Calculated properties

1. bare Ni(111), ordered monolayer of the amine C18H39N (R-NH2 → RNH2*, R = octadecyl), 4.81 molecules per nm², 1 per cell: optB88-vdW on rev-vdW-DF2 geometries (remark: not checked against measurements; uncertain by about 0.2 μB) spin moment of the ferromagnetic slab after coating minus that before -0.2 μB per molecule
2. bare Co(0001) surface, ordered monolayer of the carboxylic acid C12H25NO2 (R-COOH → RCOO* + ½ H2, R = 11-aminoundecyl), 4.76 × 10¹⁴ molecules/cm², 1 per cell: r2SCAN+rVV10 on rev-vdW-DF2 geometries (remark: not checked against measurements; uncertain by about 0.2 μB) spin moment of the ferromagnetic slab after coating minus that before 0.2 μB per molecule